formula; space group; method; bulk modulus B [GPa]
PbSn4Te5; R-3m; PET-OMat-S (machine-learned potential); 40